DFT results

[PBEsol] SnGeSeS3 (space group P1, #1): energy of mixing ΔE_mix (reference states: SnGeS4 and SnGeSe4, both in space group I-4) = 1.774 meV per atom